gaseous SiHFI2⁻, doublet, anion of: fluorodiiodosilane / ωB97X-D3(BJ) / interatomic distance d(Si-H) 1.495 Å / interatomic distance d(Si-F) 1.630 Å / center-to-ligand Si-I separation 2.662 Å / θ_F-Si-H 104 degrees / θ_F-Si-I 97 degrees / θ_H-Si-I 97 degrees
wurtzite GaN with Gd on 16.7% of the cation sites, (0001) film at +3% biaxial strain, one quasi-random Ga40Gd8N48 cell / r2SCAN+rVV10 (remark: not checked against measurements) / static relative permittivity ε_r normal to c at constant strain 11.83 / clamped static relative permittivity along the c axis 13.67
methylated a-SiO2 representing SiOCH, with surface densities of 2.8 nm⁻² for Si-CH3 and 1.4 nm⁻² for OH, HfI4 adsorbed, 1.45 nm² cell / r2SCAN+rVV10 (remark: one patch of a glass that a learned potential made; the slab may have a lower form) / shortest distance from the molecule's Hf to the surface's O 2.38 Å / adsorption-induced elongation of the molecule's longest-stretched Hf-I bond 7 % / adsorbate net charge from Bader analysis 0.03 e
the gas-phase ligand exchange SiF4 + AlH3 → SiHF3 + AlH2F / PW6B95-D3(BJ)//ωB97X-D3(BJ) (remark: not checked against measurements) / Δ_rH(298 K) -45.9 kJ/mol
the gas-phase ion-pair formation e⁻ + Mo(MeCp)(NO) → Mo(MeCp)⁺ + NO⁻ + e⁻ / B2GP-PLYP-D3(BJ)//ωB97X-D3(BJ) (remark: not checked against measurements; a ground state's spin is unsure; spin-contaminated) / thermodynamic threshold (T = 0 K) 8.71 eV
anation of aqueous [MoCl5(H2O)] by Cl⁻ to give [MoCl6]⁻ and H2O / ωB97M-V/C-PCM//B3LYP-D4 with no outer waters (remark: the same calculation in ωB97M-V/SMD missed its lab check) / common logarithm of the equilibrium binding constant at 25 °C 7.7
amorphous mixed oxide of indium, gallium and zinc in the atomic proportions 2:1:3, Ga atom (bonded to 4 O; 3.72 Å from the defect) at an O vacancy holding one H (charge +1; as H on metal; the missing O was bonded to 2 In, 1 Ga and 1 Zn; nearest metals In at 2.1 Å, In at 2.3 Å, Ga at 2.3 Å, Zn at 3.0 Å and Zn at 3.4 Å) / HSE06 on r2SCAN geometries (remark: such values missed their lab check; a learned potential made the glass) / ⁷¹Ga QCC (C_Q) -20.2 MHz
amorphous mixed oxide of indium, gallium and zinc in the atomic proportions 5:1:3, In atom (neighbours O at 2.11, 2.12, 2.12, 2.14 and 2.15 Å; nearest metal Ga at 3.04 Å; 4.42 Å from the defect) at an O vacancy (charge +1; the missing O was bonded to 3 In and 1 Zn; nearest metals Zn at 1.9 Å, In at 2.1 Å, In at 2.2 Å, In at 2.8 Å and Zn at 3.0 Å) / r2SCAN (remark: a learned potential made the glass; it may ionize in a larger cell; this form is never the stable one in HSE06) / s contribution to the local spin moment in the PAW sphere 0.007 electrons / p-orbital spin population in the atom's PAW sphere 0.003 electrons / d-orbital spin population in the atom's PAW sphere 0.001 electrons
H at the symmetric tilt GB in hcp Ru with boundary plane (11-24) and tilt axis [1-100], interstitial, 3.1 solute atoms per nm² / PBEsol + Landauer transport (remark: the same calculation in r2SCAN missed its lab check on pure metals' clean boundaries; may not be converged) / excess specific resistance relative to the clean boundary -0.032 fΩ m² / areal resistance 0.709 fΩ m² / electron reflection coefficient R (mean) 55.4 % / Landauer conductance per unit cross-sectional area 0.7814 ×10¹⁵ S/m²
gaseous Te(SH), name: (sulfanyl)tellurium / ωB97X-D3(BJ) / charge on the Te atom from Hirshfeld population analysis (HPA) 0.01 e / hydrosulphide ligand charge (Hirshfeld) -0.01 e / Hirshfeld spin density on Te 0.82 / Hirshfeld spin population on the sulfanyl ligand 0.18
NMe3 adsorbed on bare Co(0001), coverage 1.19 per nm², intact / rev-vdW-DF2 / d_min(N_ads-Co_surf) 2.21 Å
chlorine-terminated Si(001)-2×1 surface, reaction SiH4(g) + Cl* → H* + SiH3Cl(g) (exchange with a surface group; the two bonds swap partners) at a surface Ge atom next to Ge, 2.36 nm² cell / rev-vdW-DF2//r2SCAN+rVV10 (remark: not checked against measurements; other bonds change too) / ΔE_rxn from the separated reactants to the separated products -0.20 eV / reaction energy excluding product desorption (separated reactants to adsorbed products) -0.06 eV
zinc-blende GaP (space group F-43m), vacancy of P, charge -1, atom: Ga with 3 P at 2.38 to 2.58 Å and 1 Ga at 2.77 Å, 2.0 Å from the defect / r2SCAN ΔSCF (remark: such values missed their lab check, which had only other elements) / Ga 2p BE shift vs. pristine crystal -0.58 eV / Ga 2p BE shift due to initial-state effects, relative to the perfect lattice -0.42 eV / final-state relaxation contribution to the Ga 2p BE shift from the perfect-lattice value -0.16 eV
β-Si3N4 (space group P63/m), S on N's site, charge -2, spin 1/2, on the N site with 3 Si at a mean 1.74 Å, about C1 symmetry, nucleus: Si with 3 N at 1.80 to 1.87 Å, 1 S at 2.22 Å and 1 Si at 2.44 Å, 2.87 Å from the atom with the most spin / HSE06 (remark: this charge is never the stable one) / site spin magnetisation (Voronoi-cell integration) 0.122 electrons / atomic s spin population ρ_s (PAW sphere) 0.008 electrons / p-orbital spin population in the atom's PAW sphere 0.024 electrons / d-orbital spin population in the atom's PAW sphere 0.017 electrons
monoclinic hafnium oxide, tungsten incorporated on the hafnium sublattice (W_Hf), in its lowest form at each charge / HSE06 (remark: the supercell may bias an open shell's anisotropy; not checked against measurements) / (+2/+1) charge transition level above the VBM at -1.5% hydrostatic volume change 2.816 eV / (+2/+1) charge transition level above the VBM at +1.5% hydrostatic volume change 2.813 eV / CTL (+2/+1) referenced to the valence band edge, -2% in-plane biaxial strain on (001) 2.928 eV / CTL (+2/+1) referenced to the valence band edge, +2% in-plane biaxial strain on (001) 2.774 eV / thermodynamic transition level ε(+2/+1) relative to the valence band maximum, uniaxial stress along [100] giving -1% strain 2.838 eV / thermodynamic transition level ε(+2/+1) relative to the valence band maximum, uniaxial stress along [100] giving +1% strain 2.765 eV
the gas-phase reaction SiCl3Br → SiCl2Br + Cl / ωB97M(2)//PBE0-D3(BJ) / bond-breaking enthalpy at 298 K 452.5 kJ/mol